Calculated properties

Calculations on Tl4In3AlS8 (P4/nbm) with HSE06 with spin-orbit coupling where it matters, at 300 K yield a hole density-of-states effective mass (HSE06) of 0.89 mₑ.
With HSE06 with spin-orbit coupling where it matters, at 300 K, we obtain for MgBeTe2 (I-42d, tetragonal) a hole density-of-states effective mass (HSE06) of 0.64 mₑ.
With HSE06 with spin-orbit coupling where it matters, at 300 K, we obtain for In6S7 (P21/m) a hole density-of-states effective mass (HSE06) of 0.52 mₑ.
Calculations on BeHfN2 (P3m1, trigonal) with HSE06 with spin-orbit coupling where it matters, at 300 K yield a hole density-of-states effective mass (HSE06) of 0.60 mₑ.
With HSE06 with spin-orbit coupling where it matters, at 300 K, we obtain for Mg2ZnBeTe4 (I-4, tetragonal) a hole density-of-states effective mass (HSE06) of 0.91 mₑ.
Calculations on Cu2MgSiTe4 (Pc, monoclinic) (carriers: holes) with HSE06 with spin-orbit coupling where it matters, at 300 K yield a hole density-of-states effective mass (HSE06) of 0.44 mₑ.
With HSE06 with spin-orbit coupling where it matters, at 300 K, we obtain for Cu2BeSiSeS3 (Pc) (carriers: holes) a hole density-of-states effective mass (HSE06) of 1.01 mₑ.
With HSE06 with spin-orbit coupling where it matters, at 300 K, we obtain for Cd2BeTe3 (Cc) a hole density-of-states effective mass (HSE06) of 0.58 mₑ.